Computed values

At the PET-OMat-S (machine-learned potential) level, Rb2WBr6 (Fm-3m) shows a longitudinal sound speed in the polycrystalline material of 1.835 km s⁻¹, a polycrystalline shear wave velocity of 0.994 km s⁻¹ and a Debye temperature from elastic constants of 100.8 K. According to SevenNet-0 (machine-learned potential), YAgOSe (R3m) has an average volume per atom of 18.5 Å3/atom. At the RPBE level, Hf3Ru3BiAsP (P-6) (P = 10 GPa) shows an electronic DOS in a window of about ±0.2 eV centered on the Fermi energy of 0.431 states/eV per atom. At the PBEsol level, CrNbS4 (Cmmm) shows a ΔEf of -0.74 eV per atom. According to PET-OMat-S (machine-learned potential), ordered Sn0.1Si0.4Ge0.5 (I-4m2) has a G_VRH of 43.86 GPa, an aggregate Young's modulus Y (VRH) of 107.4 GPa, a stiffness matrix element C11 of 129.7 GPa, a stiffness matrix element C12 of 21.97 GPa, a stiffness matrix element C13 of 43.18 GPa and a stiffness matrix element C33 of 107.8 GPa. According to SevenNet-l3i5 (machine-learned potential), HfWFe2 (P4/mmm) has a bulk modulus B of 191 GPa. According to PBE, NaLaSn2O6 (C2/m) has a conduction-band effective mass of 0.45 m_e. According to PBE, PrNi4Ge2 (P42/mnm) has a ΔEf of -0.46 eV per atom.